First-principles data

BaSr2ZnTe4 [P2/m]; r²SCAN; lowest optical-branch frequency at the BZ center (negative for an imaginary mode) -49.00 1/cm
Ca3NbO4 [P2/c]; SevenNet-l3i5 (machine-learned potential); lowest optical-branch frequency at the BZ center (negative for an imaginary mode) -173.0 1/cm
Zr2Nb5 [R-3m]; SevenNet-l3i5 (machine-learned potential) (remark: doubtful: it relaxed to a cell whose proportions differ from the given one's by over 8%); lowest optical-branch frequency at the BZ center (negative for an imaginary mode) 92.82 1/cm
Pt2Mo-type VNi2 [Immm], -0.8% (010) biaxial strain; r²SCAN; lowest optical-branch frequency at the BZ center (negative for an imaginary mode) 186.0 1/cm
MgZnTe2 [Pmc21], +2.4% biaxial strain in (100), no Poisson relaxation; r²SCAN; lowest optical-branch frequency at the BZ center (negative for an imaginary mode) 42.51 1/cm; mean high-frequency relative permittivity 6.180; orientationally averaged refractive index in the long-wavelength limit 2.486
AgZnAlS3 [Cm]; GGA-PBEsol; lowest optical-branch frequency at the BZ center (negative for an imaginary mode) 48.87 1/cm; mean high-frequency relative permittivity 6.237; orientationally averaged refractive index in the long-wavelength limit 2.497
Ca6S5 [C2/m]; PET-MAD-S 1.6+D3(BJ) (machine-learned potential); lowest optical-branch frequency at the BZ center (negative for an imaginary mode) 136.5 1/cm; mean phonon thermal conductivity κ_ph at a temperature of 300 K 10.30 W m⁻¹ K⁻¹; average lattice thermal conductivity of the isotopically pure crystal at room temperature 10.58 W m⁻¹ K⁻¹
W4V2CN [P-3m1]; MACE-MPA-0 (machine-learned potential); lowest optical-branch frequency at the BZ center (negative for an imaginary mode) -60.84 1/cm
Mg2Al3InO8 [Cm], with the lattice vectors of Mg2Al3GaO8; r²SCAN; lowest optical-branch frequency at the BZ center (negative for an imaginary mode) 59.44 1/cm; mean high-frequency relative permittivity 3.320; orientationally averaged refractive index in the long-wavelength limit 1.822
Hf2Si (dihafnium silicide) [I4/mcm], +2% [110] uniaxial strain, lateral dimensions fixed; HSE; lowest optical-branch frequency at the BZ center (negative for an imaginary mode) 98.38 1/cm
TaWV2C4 [P3m1]; PET-OMat-S (machine-learned potential); lowest optical-branch frequency at the BZ center (negative for an imaginary mode) 101.0 1/cm
Ag2HgGeSe2Te2 [Fmm2], uniaxial strain ε = +3% along [100]; PET-MAD-S 1.6 (machine-learned potential); lowest optical-branch frequency at the BZ center (negative for an imaginary mode) 12.09 1/cm